DFT results

1. aqueous cleavage of the Si-O bond of Si(CH=CH2)(CH3)2-OSiH3 (a cluster model of a silylated oxide or low-k film) by F⁻, 3 further explicit waters, etchant at 1 mol/L, associative path: ωB97M-V/SMD//B3LYP-D4 (remark: this method missed its lab check; the change with temperature is unreliable) Gibbs energy barrier at 80 °C (largest rise from the reactants or any minimum reached first) 94.2 kJ/mol, log10 of the Eyring rate per bond in s⁻¹ (80 °C, 1 mol/L of etchant) -1.1